Computed values

formula  space group  case  theory  remark  surface energy [J/m2]
Ca2Al2O5  Pmna  (010) surface  r2SCAN  perhaps lowered by a distortion  0.84